Simulation summary

Nb₂TiZr₂N₅ [R3m, rhombohedral] was studied in MACE-MPA-0 (machine-learned potential), where its elastic stiffness constant C44 equals 146.8 GPa, its Voigt-Reuss-Hill Poisson ratio ν_VRH equals 0.330, its longitudinal acoustic velocity (polycrystalline average) equals 7.566 km/s, its transverse wave speed cT in a polycrystalline solid equals 3.809 km/s and its elastic Debye temperature θD equals 568.4 K.
Within MACE-MPA-0 (machine-learned potential), FePt₁₂In₃ [P4/mmm, tetragonal] is found to have an elastic stiffness constant C44 of 80.48 GPa, a Voigt-Reuss-Hill Poisson ratio ν_VRH of 0.354, a longitudinal acoustic velocity (polycrystalline average) of 4.022 km/s, a transverse wave speed cT in a polycrystalline solid of 1.912 km/s and an elastic Debye temperature θD of 252.8 K.
CdHfPd2 [Fm-3m] was studied in BLYP, where its elastic stiffness constant C44 equals 48.62 GPa, its Voigt-Reuss-Hill Poisson ratio ν_VRH equals 0.381, its longitudinal acoustic velocity (polycrystalline average) equals 3.871 km/s, its transverse wave speed cT in a polycrystalline solid equals 1.698 km/s and its elastic Debye temperature θD equals 215.6 K.
W3Si4 [I4/mmm] was studied in PET-OMAD-S (machine-learned potential), where its elastic stiffness constant C44 equals 184.2 GPa, its Voigt-Reuss-Hill Poisson ratio ν_VRH equals 0.221, its longitudinal acoustic velocity (polycrystalline average) equals 6.101 km/s, its transverse wave speed cT in a polycrystalline solid equals 3.652 km/s and its elastic Debye temperature θD equals 503.0 K.
NaAg₂TlSe₂ [P-3m1, trigonal] was studied in GAM, where its elastic stiffness constant C44 equals 6.80 GPa, its Voigt-Reuss-Hill Poisson ratio ν_VRH equals 0.354, its longitudinal acoustic velocity (polycrystalline average) equals 2.426 km/s, its transverse wave speed cT in a polycrystalline solid equals 1.153 km/s and its elastic Debye temperature θD equals 126.9 K.
Within SevenNet-0 (machine-learned potential), ZnIn4P4S [R3m] is found to have an elastic stiffness constant C44 of 24.03 GPa, a Voigt-Reuss-Hill Poisson ratio ν_VRH of 0.292, a longitudinal acoustic velocity (polycrystalline average) of 4.512 km/s, a transverse wave speed cT in a polycrystalline solid of 2.446 km/s and an elastic Debye temperature θD of 276.2 K.
Within MACE-MPA-0 (machine-learned potential), MnNiP [P4/nmm, tetragonal] is found to have an elastic stiffness constant C44 of 66.99 GPa, a Voigt-Reuss-Hill Poisson ratio ν_VRH of 0.277, a longitudinal acoustic velocity (polycrystalline average) of 5.720 km/s, a transverse wave speed cT in a polycrystalline solid of 3.175 km/s and an elastic Debye temperature θD of 466.4 K.
Ba2SbVN4 [P4mm] was studied in PET-MAD-S 1.6 (machine-learned potential), where its elastic stiffness constant C44 equals 33.52 GPa, its Voigt-Reuss-Hill Poisson ratio ν_VRH equals 0.300, its longitudinal acoustic velocity (polycrystalline average) equals 5.191 km/s, its transverse wave speed cT in a polycrystalline solid equals 2.777 km/s and its elastic Debye temperature θD equals 360.8 K.
Within PET-OMat-S (machine-learned potential), Ni₂AuZn [I4/mmm, tetragonal] is found to have an elastic stiffness constant C44 of 77.54 GPa, a Voigt-Reuss-Hill Poisson ratio ν_VRH of 0.363, a longitudinal acoustic velocity (polycrystalline average) of 4.269 km/s, a transverse wave speed cT in a polycrystalline solid of 1.977 km/s and an elastic Debye temperature θD of 280.3 K.
Within PET-OMat-S (machine-learned potential), Nb₅MoC₃N₃ [P3m1, trigonal] is found to have an elastic stiffness constant C44 of 141.8 GPa, a Voigt-Reuss-Hill Poisson ratio ν_VRH of 0.260, a longitudinal acoustic velocity (polycrystalline average) of 8.147 km/s, a transverse wave speed cT in a polycrystalline solid of 4.639 km/s and an elastic Debye temperature θD of 685.5 K.
Sn4SSe2Te [P4/mmm] was studied in MACE-MPA-0 (machine-learned potential), where its elastic stiffness constant C44 equals 5.59 GPa, its Voigt-Reuss-Hill Poisson ratio ν_VRH equals 0.342, its longitudinal acoustic velocity (polycrystalline average) equals 3.434 km/s, its transverse wave speed cT in a polycrystalline solid equals 1.682 km/s and its elastic Debye temperature θD equals 184.4 K.
CoRuAl₆ [R3m, rhombohedral] was studied in SevenNet-0 (machine-learned potential), where its elastic stiffness constant C44 equals 22.35 GPa, its Voigt-Reuss-Hill Poisson ratio ν_VRH equals 0.361, its longitudinal acoustic velocity (polycrystalline average) equals 5.197 km/s, its transverse wave speed cT in a polycrystalline solid equals 2.421 km/s and its elastic Debye temperature θD equals 328.5 K.
Co₃Ni₂ [P4/mmm, tetragonal] was studied in PET-OMat-S (machine-learned potential), where its elastic stiffness constant C44 equals 135.1 GPa, its Voigt-Reuss-Hill Poisson ratio ν_VRH equals 0.279, its longitudinal acoustic velocity (polycrystalline average) equals 5.847 km/s, its transverse wave speed cT in a polycrystalline solid equals 3.240 km/s and its elastic Debye temperature θD equals 485.7 K.
EuMg2Ag4 [I4/mmm] was studied in SevenNet-0 (machine-learned potential), where its elastic stiffness constant C44 equals 14.36 GPa, its Voigt-Reuss-Hill Poisson ratio ν_VRH equals 0.362, its longitudinal acoustic velocity (polycrystalline average) equals 3.350 km/s, its transverse wave speed cT in a polycrystalline solid equals 1.559 km/s and its elastic Debye temperature θD equals 187.7 K.
Hf4VC2N3 [I4mm] was studied in SevenNet-l3i5 (machine-learned potential), where its elastic stiffness constant C44 equals 75.73 GPa, its Voigt-Reuss-Hill Poisson ratio ν_VRH equals 0.303, its longitudinal acoustic velocity (polycrystalline average) equals 5.598 km/s, its transverse wave speed cT in a polycrystalline solid equals 2.977 km/s and its elastic Debye temperature θD equals 435.8 K.
TaVMoGa₄ [I-4m2, tetragonal] was studied in PET-OMAD-S (machine-learned potential), where its elastic stiffness constant C44 equals 75.86 GPa, its Voigt-Reuss-Hill Poisson ratio ν_VRH equals 0.271, its longitudinal acoustic velocity (polycrystalline average) equals 5.292 km/s, its transverse wave speed cT in a polycrystalline solid equals 2.966 km/s and its elastic Debye temperature θD equals 399.8 K.
CaMnF₆ [P312, trigonal] was studied in MACE-MPA-0 (machine-learned potential), where its elastic stiffness constant C44 equals 34.59 GPa, its Voigt-Reuss-Hill Poisson ratio ν_VRH equals 0.282, its longitudinal acoustic velocity (polycrystalline average) equals 5.016 km/s, its transverse wave speed cT in a polycrystalline solid equals 2.765 km/s and its elastic Debye temperature θD equals 376.2 K.
Within MACE-MPA-0 (machine-learned potential), Mg₄IrNiIn₂ [P-6m2, hexagonal] is found to have an elastic stiffness constant C44 of 27.91 GPa, a Voigt-Reuss-Hill Poisson ratio ν_VRH of 0.320, a longitudinal acoustic velocity (polycrystalline average) of 4.115 km/s, a transverse wave speed cT in a polycrystalline solid of 2.119 km/s and an elastic Debye temperature θD of 262.7 K.
RbLiWO₄ [P6₃, hexagonal] (constrained to the RbLiCrO₄ lattice) was studied in PET-OMat-S (machine-learned potential), where its elastic stiffness constant C44 equals 13.63 GPa, its Voigt-Reuss-Hill Poisson ratio ν_VRH equals 0.361, its longitudinal acoustic velocity (polycrystalline average) equals 3.558 km/s, its transverse wave speed cT in a polycrystalline solid equals 1.658 km/s and its elastic Debye temperature θD equals 215.2 K.
Within PET-OMat-S (machine-learned potential), Ni₂CuGa [P4/mmm, tetragonal] (constrained to the Ni₂CuSn lattice) is found to have an elastic stiffness constant C44 of 57.12 GPa, a Voigt-Reuss-Hill Poisson ratio ν_VRH of 0.260, a longitudinal acoustic velocity (polycrystalline average) of 4.290 km/s, a transverse wave speed cT in a polycrystalline solid of 2.444 km/s and an elastic Debye temperature θD of 341.1 K.
SrTlO6Cl [P312] was studied in r2SCAN, where its elastic stiffness constant C44 equals 33.19 GPa, its Voigt-Reuss-Hill Poisson ratio ν_VRH equals 0.333, its longitudinal acoustic velocity (polycrystalline average) equals 4.866 km/s, its transverse wave speed cT in a polycrystalline solid equals 2.436 km/s and its elastic Debye temperature θD equals 339.2 K.
Within r2SCAN, CdGa₂ [I4/mmm, tetragonal] (constrained to the InGa₂ lattice) is found to have an elastic stiffness constant C44 of -1.80 GPa.
LiYbMn₂P₂ [P-3m1, trigonal] was studied in PET-OMat-S (machine-learned potential) (remark: not the ground state), where its elastic stiffness constant C44 equals 79.71 GPa, its Voigt-Reuss-Hill Poisson ratio ν_VRH equals 0.222, its longitudinal acoustic velocity (polycrystalline average) equals 5.137 km/s, its transverse wave speed cT in a polycrystalline solid equals 3.071 km/s and its elastic Debye temperature θD equals 421.9 K.
Y₃FeMg₅ [P-62m, hexagonal] was studied in PBEsol (remark: not the ground state), where its elastic stiffness constant C44 equals 39.47 GPa, its Voigt-Reuss-Hill Poisson ratio ν_VRH equals 0.330, its longitudinal acoustic velocity (polycrystalline average) equals 4.542 km/s, its transverse wave speed cT in a polycrystalline solid equals 2.287 km/s and its elastic Debye temperature θD equals 264.4 K.